Simulation summary

We ran SevenNet-l3i5 (machine-learned potential) on Cs2BiPb3 in R-3m and found that its formation energy from the elements is -0.2 eV per atom. We ran PET-OMat-S (machine-learned potential) on B6N5Sb in R32 (remark: doubtful: it includes the strain energy of another functional's geometry) and found that its formation energy from the elements is -0.3 eV per atom.